Computed values

LiInO2 in R-3m | r²SCAN+rVV10 | net magnetization 0.00 μ_B/atom
PtNi₄La(041) surface in Cmmm | DFT (r2SCAN) | surface energy per unit area 1.88 J/m²
V₃CaO₆ in P4₂/nmc | r²SCAN+U | net magnetization 0.50 μ_B/atom
low-temperature Ru₂Ge₃, F in an interstitial position | DFT (r2SCAN) | excess volume of the cell with one added F atom over the pristine cell 17.7 Å³ | change in total magnetic moment of the cell on adding one F atom 1 μB